Simulation summary

Formula & Symmetry & Theory & Calculated lowest direct band-gap energy E$_{dir}$ [eV] \\
\hline
MgCdHgTe3 & C2221 & r2SCAN+D4 & 1.069 \\